Simulation summary

formula; space group; case; functional; remark; result
GaSb; -; Co_Ga defect, charge -1, 3 unpaired electrons; DFT (PBEsol); the host's gap nearly or wholly closes in this functional; longitudinal force constant ΦL(Co–Sb) for the 4 Sb atoms nearest to Co 5.8 eV/Å²
baddeleyite-type HfO2; -; (W_Hf–v_O) defect complex, on the O site with 3 Hf neighbours at a mean 2.08 Å, net spin 2 μB at charge +2 and 1 μB at charge +1, in a metastable form at charge +2 and +1; HISS; such values missed their lab check; "ΔE_rel at q = +2, initial geometry q = +1 1.02 eV; SHR in charge state +2, from the geometry of charge state +1 37; effective phonon energy ħΩ in charge state +2, along the +2/+1 configuration coordinate 22 meV; ΔE_rel at q = +1, initial geometry q = +2 1.11 eV; SHR in charge state +1, from the geometry of charge state +2 40; effective phonon energy ħΩ in charge state +1, along the +2/+1 configuration coordinate 23 meV"
single Be impurity atom in fluorosilicate glass (FSG) (SiOF) with 7% F; -; charge 0, mean over cells' lowest sites; r2SCAN meta-GGA; the glass is a bond-switching model; "Bader charge of Be 1.77 e; total magnetic moment 0.0 μB"
gaseous GeF(dmamp); -; name: (1-dimethylamino-2-methyl-2-propoxo)fluorogermanium; G0W0@ωB97X-D3(BJ)//ωB97X-D3(BJ); -; "electron binding energy of occupied level 7, numbered downward from the highest with degenerate levels taken together 12.9 eV; electron binding energy of occupied level 8, numbered downward from the highest with degenerate levels taken together 13.1 eV; electron binding energy of occupied level 9, numbered downward from the highest with degenerate levels taken together 13.3 eV; electron binding energy of occupied level 10, numbered downward from the highest with degenerate levels taken together 13.4 eV; electron binding energy of occupied level 11, numbered downward from the highest with degenerate levels taken together 13.9 eV; electron binding energy of occupied level 12, numbered downward from the highest with degenerate levels taken together 14.1 eV"
beta-Ga2O3; -; (Ca_Ga–H_i) defect complex, charge +1, spin 1/2, on the Ga site with 6 O at a mean 2.00 Å, about C1 symmetry, nucleus: Ga with 6 O at 1.94 to 2.07 Å, 2.07 Å from the atom with the most spin; r²SCAN on HSE06 geometries; -; "nuclear quadrupole coupling constant (NQCC) of gallium-69 13.8 MHz; net unpaired spin inside the atomic Voronoi polyhedron -0.006 electrons"
prereactive complex in the gas-phase abstraction reaction of InF3 with GeH3 forming InF2 and GeH3F; -; doublet; PW6B95-D3(BJ)//ωB97X-D3(BJ); not checked against measurements; H − H(separated reactants) at 298 K -52.6 kJ mol⁻¹
orthorhombic TiSi; Pnma; I_i defect, another low site, I takes a site of Si and pushes that atom out, I next to 7 Ti and 3 Si, host Si displaced off the lattice sites, 0.24 Å from the nearest ideal Si site; r²SCAN+rVV10 on rescaled r²SCAN geometries; "not checked against measurements; the lowest interstitial has a host atom off its site, which may take a high barrier to reach; the small cell strains the interstitial, raising its energy"; ΔE without ZPE vs. the lowest-energy r2SCAN site (I next to 7 Ti and 4 Si, host Si off-lattice) 0.11 eV
quartz (SiO2); P3_221; (S_O–Zr_Si) defect complex, net spin 0 μB at charge +2 and 1 μB at charge +1, in a metastable form at charge +1; r2SCAN meta-GGA; "it has rearranged away from the named sites; such energies were too low in their lab check"; "vertical transition energy for radiative electron capture, initial charge state +2 2.56 eV; E_abs for hole photoemission to the valence band from q = +2 (vertical) 4.04 eV"
gas-phase formation of Ru(HCOO)Cl(CO)3 and HCl from RuCl2(CO)3 and HCOOH by protonolysis; -; -; transition-state theory with Eckart tunneling on ωB97M-V//ωB97X-D3(BJ); "this method missed its lab check on rates; overstated, as the saddle lies below the reactants"; "log10 of the fraction of collisions leading to reaction at 100 °C (high-pressure limit) -0.7; log10 of the fraction of collisions leading to reaction at 200 °C (high-pressure limit) -1.7; log10 of the fraction of collisions leading to reaction at 300 °C (high-pressure limit) -2.4; log10 of the fraction of collisions leading to reaction at 400 °C (high-pressure limit) -2.9"
the reaction Al(iPr-amd)Cl2* → AlCl2* + iPr-amd* on Al-terminated Ni2Al3(10-11); -; iPr-amd: N,N'-diisopropylacetamidinate; rev-vdW-DF2; this method missed its lab check; "forward activation barrier from the adsorbed reactant 0.65 eV; TS energy vs. gas-phase reactant -1.07 eV"
reaction Ru(cymene)(tmm)* + O* → Ru(tmm)* + cyclo[C(CH(CH3)2)CH(O)CHC(CH3)CHCH]* on Ru(0001) precovered with 7.5 O per nm²; -; 1.59 nm² cell, cymene: p-cymene, tmm: trimethylenemethane; r²SCAN+rVV10//rev-vdW-DF2; "the same calculation in rev-vdW-DF2 missed its lab check on clean surfaces' barriers; only an estimate, as no saddle converged"; reaction barrier referenced to the separately adsorbed reactants 2.62 eV
gaseous SbMe2(NiPr2); -; name: (diisopropylamido)dimethylantimony; r²SCAN-D4//ωB97X-D3(BJ); not checked against measurements; VIE 7.08 eV
Pbcn-phase HfO2 with Sc substituting 6.25% of the cations, compensated by O vacancies at 1.56% of O sites; -; clamped to the polar phase's (001) plane at -1% biaxial strain, in its own lowest orientation, one quasi-random Hf30Sc2O63 cell; r²SCAN+rVV10; -; "CN_eff(Sc) 5.4; mean interatomic distance from Sc to its bonded neighbors 2.082 Å; CN_eff(Hf) 5.8; mean interatomic distance from Hf to its bonded neighbors 2.079 Å; CN_eff(O) 2.9; mean interatomic distance from O to its bonded neighbors 2.080 Å"
AlN (10-10) face with all top aluminum sites singly occupied by OH and all top nitrogen sites singly occupied by hydrogen; -; "Si atom (in Cl5Si2; bonded to 2 Cl and Si, and to O of the surface) of the adsorbed product of the step O-H* + Si2Cl6 → O-Si(SiCl3)Cl2* + HCl (SiCl3 = trichlorosilyl), coverage 1.08 per nm²"; HSE06 ΔSCF on r²SCAN+rVV10 geometries; "not checked against measurements; the surface is metastable, as it has a lower form; the product may have lower forms"; Si 2p3/2 core-level shift with respect to Si bound to 3 Cl and another Si in gaseous Si2Cl6 -1.74 eV
4H-SiC (space group P6₃mc) with 1.56% of the Si atoms replaced by Se (7.6×10²⁰ cm⁻³); -; periodic array of neutral dopants, site beside 4 C (quasi-cubic), at the undoped r2SCAN lattice, site symmetry 3m, no spin-orbit coupling; HSE06 on r²SCAN geometries; "not checked against measurements; another form is close in energy, and other methods may prefer it"; "conduction band velocity renormalization v/v_undoped at the nominal Fermi level for one electron per dopant (corrected for Brillouin-zone folding) 0.85; fraction of spectral weight remaining in the unfolded conduction band at the one-electron-per-dopant filling level 81 %; Se character of the conduction band at the Fermi level corresponding to one electron per dopant 13 %; pre-doping CB weight on the replaced atom at EF for 1 e⁻ per dopant 1.0 %"
V_Si near the nitrided SiO2/4H-SiC interface on the polar faces; -; 0.6 Å into the 4H-SiC from interface 1, the Si face, (0001), of 4H-SiC against nitrided SiO2, at a site bonded to 3 C + 1 N; HSE06 hybrid DFT; "one site in one model; a metastable level; the defect moves or rebonds away from this site; a broken-symmetry spin state; this method missed its lab check; includes rebonding"; "E_opt(0 → -1) above EV of 4H-SiC 3.06 eV; E(q = -1, geometry of q = 0) − E(q = -1, relaxed geometry) 0.79 eV; E_opt(-1 → 0) above EV of 4H-SiC 0.31 eV; E(q = 0, geometry of q = -1) − E(q = 0, relaxed geometry) 1.97 eV; mass-weighted displacement ΔQ between charge states 0 and -1 12.0 amu^½ Å"
GaAs; -; Ru_i defect, net spin 1 μB at charge +1 and 2 μB at charge 0; HISS; this method missed its lab check; "E(+/0) - E_VBM 0.69 eV; E_CBM - E(+/0) 1.03 eV"
ZrSSe on HfSe2 with the S plane at the interface (S-Zr-Se upward), midway between AbC AcB and AbC BaC stacking; -; sites lettered from the bottom, anions in capitals, strained to a common lattice; DFT-LDA; "not checked against measurements; rough, as the gap is nearly or fully closed"; "E − E(AbC AcB) 8.04 meV per unit cell; vdW gap d_vdW (atomic plane to atomic plane) 3.000 Å; Δφ (electrostatic potential in vacuum, above minus below) -103.2 mV"
Si dangling bond (Ge, O, Si back bonds) near the interface in HfO2/SiO2/Si0.75Ge0.25(001) strained to match Si; -; 0.6 Å into the Si0.75Ge0.25 from interface 1, the upper (001) face of Si0.75Ge0.25 against SiO2, total charge 0, reaction: Si• + H2O → Si-OH + H; LC-ωPBE; "one path at one site in one model; the released atom ends up bonded, not free; an end point may not be fully relaxed; the path dips below its end; the products have a lower arrangement; not checked against measurements"; EFS − E(DB⁰) − E(H2O, gas) -0.06 eV
the reaction Mo(C6H6)2* → Mo(cyclo[CCHCHCHCHCH])(C6H6)* + H* on Si-terminated tetragonal MoSi2(112) precovered with 1.2 C6H6 per nm²; -; 1.65 nm² cell; r²SCAN+rVV10//rev-vdW-DF2; the same calculation in rev-vdW-DF2 missed its lab check on clean surfaces' barriers; TS energy vs. gas-phase reactant 0.04 eV
bare (110) facet of InAs; -; band of the symmetric Si-C stretch of CH3 bonded to Si (one mode per cell) at the reacting site after the step SiMe3(NMe2) → SiMe3* + NMe2*, 1.6 nm² cell; rev-vdW-DF2; the product may have lower forms; wave number (harmonic) 605 cm-1
amorphous In-Ga-O with In:Ga = 1:2; -; "O atom (bonded to 1 In and 2 Ga; 3.17 Å from the defect) at interstitial H (charge -1; as a hydroxyl; nearest metals Ga at 2.5 Å, Ga at 2.6 Å, In at 2.6 Å, Ga at 2.8 Å and In at 2.8 Å)"; LAK on r²SCAN geometries; "such values missed their lab check; a learned potential made the glass; metals trap two of the electrons, and in HSE06 such forms are almost never as stable as charge +1; includes a lasting rearrangement of the glass"; ¹⁷O quadrupole coupling C_Q (eQV_zz/h) 5.16 MHz
La/Sb co-substituted rutile TiO2 (1 La and 1 Sb per 16 f.u., each replacing one Ti); -; lowest arrangement found, stress-free, space group P1, the ideal rutile cell's axes a ≤ b, single domain at 0 K and fixed strain; DFT (PBEsol); "the same calculation in r2SCAN+rVV10 missed its lab check; the rutile cell is partly reconstructed; the rutile cell can't hold a distortion that may lower it; functionals disagree over twofold along one direction; the cell is polar, so this may be a frozen ferroelectric's response; undoped rutile TiO2 comes out much too soft"; "average total (electronic + ionic) dielectric constant 114; zero-frequency relative permittivity along a 95.8; total (electronic + ionic) dielectric constant along b 103; εc(0) 141"
c-BN; -; La_B defect, charge +2; HSE06 (partly with r²SCAN force constants) + T-matrix; "not checked against measurements; the defect's scattering is probably a little low; a charged defect's resonance can depend on the cell's size; from a small supercell, whose images affect the defect strongly"; lowest resonance frequency of phonon scattering from scattering phase shifts, sharp and broad resonances alike 4.7 THz